Calculated properties

| compound | space group | case | theory | interatomic separation r(Y-As) for the 4 As atoms closest to Y [Å] | k_stretch(Y–As) for the 4 nearest As atoms [eV/Å²] |
|---|---|---|---|---|---|
| zinc-blende GaAs | F-43m | Y on Ga's site, neutral | r2SCAN meta-GGA | 2.72 | 7.3 |